When a (100)-oriented film of Zr2Co2Sn (with a thickness of about 11 Å, orientation given in the ordered crystal's own axes) is calculated with HISS, the work function is 3.24 eV.

When Ba8Au2P(010) (C2/m) (9.9 Å slab) is calculated with r²SCAN, the work function is 2.18 eV.

We ran GGA-PBEsol on the (11-20) surface of Cr2Mn (P-3m1) (9.8 Å film) and found that its work function is 5.00 eV.

We ran r2SCAN+SOC on the (001) surface of PtSbTe (P213) (9.8 Å film) and found that its work function is 4.60 eV.

We ran HISS on RuIr(001) (Pmma) (9.4 Å slab) and found that its work function is 5.34 eV.

We ran rMS-RPBEl on the (110) surface of TiCrMnAl (F-43m) (8.4 Å film) (remark: doubtful) and found that its work function is 4.27 eV.

When TiCuAl(11-20) (P-6m2) (8.4 Å slab) is calculated with HSE, the work function is 4.50 eV.

We ran WC on MoCr(110) (Fd-3m) (8.5 Å slab) and found that its work function is 4.50 eV.

When the (001) surface of PtCu (I41/amd) (20.9 Å film) is calculated with TM, the work function is 5.39 eV.

When Mo2Pd3(110) (I4/mmm) (7.7 Å slab) is calculated with SCAN+rVV10, the work function is 4.69 eV.

When the (100) surface of SrRu2SiP (I4mm) (8.2 Å film) is calculated with HSE, the work function is 3.78 eV.

When the (100) surface of TaCoNi2 (I-4m2) (7.2 Å film) is calculated with HSE, the work function is 4.43 eV.

We ran r²SCAN on AuCu3(100) (I4/mmm) (3.7 Å slab) (remark: doubtful) and found that its work function is 4.86 eV.

When the (010) surface of GaAlAsSb (Cm) (13.3 Å film) is calculated with r²SCAN, the work function is 4.54 eV.

We ran GGA-PBEsol on Co3B(100) (Pnma) (5.1 Å slab) and found that its work function is 4.84 eV.

When the (10-10) surface of Ir2B3 (P63/mmc) (8.0 Å film) is calculated with HSE12, the work function is 5.27 eV.

We ran r²SCAN on Hf2GaC(11-20) (R-3m) (9.8 Å slab) and found that its work function is 3.45 eV.

We ran HSE on the (100) surface of Pt2Ag (P21/m) (8.1 Å film) and found that its work function is 4.77 eV.

When AuCoO2(10-10) (R-3m) (8.3 Å slab) is calculated with r²SCAN, the work function is 5.00 eV.

We ran HSE on the (110) surface of CaYAuSn (F-43m) (7.8 Å film) (remark: doubtful) and found that its work function is 3.37 eV.

When SrCa2In2Ge(010) (Cmcm) (5.8 Å slab) is calculated with rev-vdW-DF2, the work function is 2.86 eV.

When a nanosheet of Ta2CS2 is calculated with r2SCAN+D3(BJ)-ATM, the work function is 5.48 eV.

We ran r²SCAN on the (10-10) surface of CePd2In (P63/mmc) (8.0 Å film) (remark: doubtful) and found that its work function is 3.34 eV.

We ran r2SCAN+rVV10 on the (101) surface of Cr2CoB2 (P4/mbm) (9.1 Å film) and found that its work function is 4.20 eV.

We ran HSE on MgYAl(10-10) (P-62m) (12.6 Å slab) and found that its work function is 3.29 eV.

We ran r2SCAN+SOC on the (0001) surface of Ti2TaMo2 (R-3m) (13.9 Å film) and found that its work function is 3.61 eV.

We ran r²SCAN on the (001) surface of Cd4SnS5 (I4/mmm) (13.6 Å film) (remark: doubtful) and found that its work function is 3.99 eV.

We ran GGA-PBEsol on a nanosheet of Hf3SnSe6Te2 (remark: doubtful) and found that its work function is 5.31 eV.

We ran BEEF-vdW on the (100) surface of TaNb6Ru7 (C2/m) (9.2 Å film) and found that its work function is 4.27 eV.

When W2Cr(001) (Cmcm) (4.3 Å slab) is calculated with MS-PBEl, the work function is 4.53 eV.

When ordered YTe0.5S0.5(11-20) (P63/mmc) (10.0 Å slab) is calculated with r2SCAN+SOC, the work function is 2.87 eV.

When the (10-11) surface of W7Ni6 (R-3m) (12.2 Å film) is calculated with r²SCAN, the work function is 4.62 eV.